r²SCAN gives the (11-20) surface of NaLuO2 (R-3m) (9.9 Å film) an ionization potential of 4.32 eV.

r²SCAN gives monoclinic Bi2Te2Se (001) (No. 11) (11.9 Å thick film) an ionization potential of 4.35 eV.

r²SCAN+rVV10 predicts that the (010) surface of Ga6P5Sb (Cm) (11.7 Å film) has an ionization potential of 5.01 eV.

GGA-PBEsol gives the (110) surface of HgPb2Br4 (C2/m) (12.7 Å film) an ionization potential of 5.82 eV.